| crystal | symmetry | system | method | remark | total magnetic moment change ΔM upon vacancy formation [μB] |
|---|---|---|---|---|---|
| GaZr7N8 | Fm-3m | neutral N vacancy | DFT (r2SCAN) | - | 0.00 |
| KAg2PS4 | I-42m | neutral Ag-site vacancy (V_{Ag}) | DFT (r2SCAN) | - | 0.00 |
| perovskite CaRhO3 | - | neutral O-site vacancy (V_{O}) | DFT (r2SCAN) | - | -0.07 |
| Al3BC3 | P6_3cm | neutral Al-site vacancy (V_{Al}) | DFT (r2SCAN) | - | 1 |
| Na5Au4Zn4 | I4/m | neutral Na-site vacancy (V_{Na}) | DFT (r2SCAN) | - | 0.00 |
| Bi2W2O9 | Pbcn | neutral O-site vacancy (V_{O}) | DFT (r2SCAN) | - | 0.00 |
| Ga2Si2O7 | C2/m | neutral O vacancy | DFT (r2SCAN) | - | 0.00 |
| MgRuSb | P4/nmm | neutral Ru vacancy | r2SCAN+rVV10 | - | 0.00 |
| La4B6O15 | C2/c | neutral O-site vacancy (V_{O}) | DFT (r2SCAN) | - | 0.00 |
| Hg3Te2S | Imm2 | neutral Hg vacancy | r2SCAN+rVV10 | - | 0.00 |
| Cs3AgSn4 | Pmmn | neutral Sn vacancy | r2SCAN+rVV10 | - | 0.00 |
| SrZnO2 (strontium zincate) | Pnma | neutral Sr-site vacancy (V_{Sr}) | DFT (r2SCAN) | - | 0.18 |
| Ti2WO6 | P-31m | neutral Ti-site vacancy (V_{Ti}) | DFT (r2SCAN) | - | -4.05 |
| BaAu2Sb2 | P21/m | neutral Au vacancy | DFT (r2SCAN) | - | 0.00 |
| ZnTeO4 | P2_1/c | neutral O-site vacancy (V_{O}) | DFT (r2SCAN) | - | 0.00 |
| LaPdCd | P-62m | neutral Pd vacancy | DFT (r2SCAN) | - | 0.00 |
| Ba2CdAs2 | Cmc2_1 | neutral Cd-site vacancy (V_{Cd}) | DFT (r2SCAN) | - | 0.00 |
| K2PdSe2 | Immm | neutral Se vacancy | DFT (r2SCAN) | - | 0.00 |
| Ba3In2O6 | I4/mmm | neutral O-site vacancy (V_{O}) | r2SCAN+rVV10 | - | 0.00 |
| K7Au3O2 | I4/mmm | neutral K-site vacancy (V_{K}) | DFT (r2SCAN) | unsure | 0.00 |
| defect chalcopyrite zinc selenogallate | I-4 | neutral Ga-site vacancy (V_{Ga}) | r2SCAN+rVV10 | - | 1 |
| Y3SnTe2 | C2/c | neutral Te vacancy | r2SCAN+rVV10 | - | 0.00 |
| Al4SiC4 | P6_3mc | neutral Si-site vacancy (V_{Si}) | DFT (r2SCAN) | - | 0.00 |
| La3Au3Sb4 | I-43d | neutral Au-site vacancy (V_{Au}) | r2SCAN+rVV10 | - | 0.00 |